Crystal  System  Functional  Remark  Quadrupole coupling eQVzz/h of ⁶⁷Zn [MHz]  Net spin on the atom (in its Voronoi cell) [electrons]
zinc oxide  Tc on the Zn site, charge +2, spin 1/2, about Cs symmetry, nucleus: Zn with 4 O at 1.97 to 2.02 Å, 3.42 Å from the atom with the most spin  r2SCAN on HSE06 geometries  the ground state is unsure  6.51  0.005
α-aluminum oxide  Zn on the Al site adjacent to Si on the Al site, charge -1, spin 1/2, about C1 symmetry, nucleus: Zn with 6 O at 1.92 to 2.20 Å, part of the defect, 3.48 Å from the atom with the most spin  DD-PBE0 on HSE06 geometries  this charge is never the stable one  17.6  0.003